[WC] ordered CrI2.5Cl0.5, 2D sheet (remark: doubtful: it includes the strain energy of another functional's geometry): ΔE_mix vs. isostructural 2D CrCl3 and 2D CrI3 = 9.732 meV per atom